First-principles data

the monocation [Ni(OH)(H2O)5]⁺ in water solution (octahedral, spin multiplicity 3) was studied in ωB97M-V/SMD//B3LYP-D4 with no outer waters, where its nickel–hydroxo Wiberg bond order (WBO) equals 0.29, its smallest WBI between Ni and a coordinated water molecule equals 0.14 and its largest Ni–water Wiberg bond order equals 0.15.